Simulation summary

When Pb2YSbO6 (C2/c) is calculated with r²SCAN, the one-dimensional rms displacement of Pb atoms at 298 K is 0.100 Å, the one-dimensional rms displacement of Y atoms at 298 K is 0.070 Å, the one-dimensional rms displacement of Sb atoms at 298 K is 0.058 Å and the one-dimensional rms displacement of O atoms at 298 K is 0.101 Å.
When CoTeSe$_2$ (#11) (at 300 K) is calculated with r2SCAN+rVV10, the wavenumber below which vibrational modes carry 50% of the heat current is 45 cm^-1 and the wavenumber below which vibrational modes carry 90% of the heat current is 144 cm^-1.
When Cu$_3$VO$_6$ (#36) is calculated with r2SCAN and HSE06, the high-frequency dielectric constant is 4.81, the ionic dielectric constant ε$_{ion}$ is 6.49, the refractive index (RI) is 2.19, the refractive index anisotropy (Δn) is 0.497, the sub-bandgap reflectance is 0.140 and the electronic polarizability volume is 16.6 Å³ per formula unit.
When Mg2Rh (I4/mmm) is calculated with r²SCAN (remark: without LO-TO splitting), the ω$_{max}$(Γ) is 336 cm^-1.